- reaction 1/2 [ScI3]2(g) + 5/2 SiH3N(CH3)2(g) → ScSi(s) + 5/2 CH3NCH2(g) + 3/2 SiI2(g) + 5 H2(g): ωB97M(2) with measured sublimation enthalpies and rev-vdW-DF2's formation energy of the solid (remark: the same calculation in ωB97M-V missed its lab check) Δ_rH(298 K) 6.80 eV
- the reaction Ni(iPr-dad)2(g) + 2 H2(g) + 2 SiH4(g) → NiSi2(s) + 8 C2H4(g) + 4 NH3(g), iPr-dad: 1,4-diisopropyl-1,4-diazabutadiene: ωB97M(2) with measured sublimation enthalpies and rev-vdW-DF2's formation energy of the solid (remark: the same calculation in ωB97M-V missed its lab check) Δ_rH(298 K) 1.24 eV
- reaction CoCp2(g) + 2 SiH3N(CH3)2(g) → CoSi2(s) + 2 CH3NCH2(g) + 5 C2H2(g) + 4 H2(g): ωB97M-V with measured sublimation enthalpies and rev-vdW-DF2's formation energy of the solid (remark: this method missed its lab check) Δ_rH(298 K) 9.87 eV
- reaction 13 Al(CH3CH(CH2)CH3)3(g) + 9 Cu(P(CH3)3)(acac)(g) → Cu9Al4(s) + 9 Al(CH3CH(CH2)CH3)2(acac)(g) + 21 CH3C(CH2)CH3(g) + 9 P(CH3)3(g) + 21/2 H2(g), acac: acetylacetonate: ωB97M-V with measured sublimation enthalpies and rev-vdW-DF2's formation energy of the solid (remark: this method missed its lab check) Δ_rH(298 K) -10.01 eV
- reaction MoO2(acac)2(g) + 6 SiH(CH3)3(g) → Mo(s) + 5 Si(CH3)3(OH)(g) + 3 CHCCCH(g) + SiO(g) + 7 H2(g) + CH4(g), acac: acetylacetonate: ωB97M(2) with measured sublimation enthalpies (remark: the same calculation in ωB97M-V missed its lab check) Δ_rH(298 K) 10.54 eV
- reaction W(CH3)6(g) + 3 chd(g) → W(s) + 3 C6H6(g) + 6 CH4(g), chd: 1,3-cyclohexadiene: CCSD(T) with measured sublimation enthalpies Δ_rH(298 K) -8.05 eV
- reaction of 2 AlH(CH3)2 with one RuO4, both gaseous, to give solid RuAl2 plus 4 CO and 7 H2 in the gas phase: ωB97M(2) with measured sublimation enthalpies and rev-vdW-DF2's formation energy of the solid (remark: the same calculation in ωB97M-V missed its lab check) Δ_rH(298 K) -3.75 eV
- reaction Ni(iPr-amd)2(g) + Al(CH3)3(g) + 1/2 H2(g) → NiAl(s) + 2 CH3CH(CH3)NC(CH3)NC(CH3)CH3(g) + 3 CH4(g), iPr-amd: N,N'-diisopropylacetamidinate: ωB97M(2) with measured sublimation enthalpies and rev-vdW-DF2's formation energy of the solid (remark: the same calculation in ωB97M-V missed its lab check) Δ_rH(298 K) -2.14 eV
- reaction 2 NiCp2(g) + 3 Al(CH3)3(g) → Ni2Al3(s) + 69/14 CpH(g) + 61/14 CH4(g): ωB97M-V with measured sublimation enthalpies and rev-vdW-DF2's formation energy of the solid (remark: this method missed its lab check) Δ_rH(298 K) -4.50 eV
- reaction NbH3Cp2(g) + 2 SiH3N(CH3)2(g) → NbSi2(s) + 2 CpH(g) + 2 CH3NCH2(g) + 9/2 H2(g): ωB97M(2) with measured sublimation enthalpies and rev-vdW-DF2's formation energy of the solid (remark: the same calculation in ωB97M-V missed its lab check) Δ_rH(298 K) 2.06 eV
- reaction NiCp2(g) + 20 H2O(g) → Ni(s) + 10 CO2(g) + 25 H2(g): CCSD(T) with measured sublimation enthalpies Δ_rH(298 K) 7.02 eV
- the reaction Cu(hfac)(vtms)(g) + 2 Al(C2H5)3(g) → CuAl2(s) + vtms(g) + 3/5 CHCCHCCF2(g) + 6 C2H4(g) + 2 CO(g) + 1/2 H2(g) + 24/5 HF(g), hfac: hexafluoroacetylacetonate, vtms: vinyltrimethylsilane, SiC5H12: ωB97M(2) with measured sublimation enthalpies and rev-vdW-DF2's formation energy of the solid (remark: the same calculation in ωB97M-V missed its lab check) Δ_rH(298 K) 6.31 eV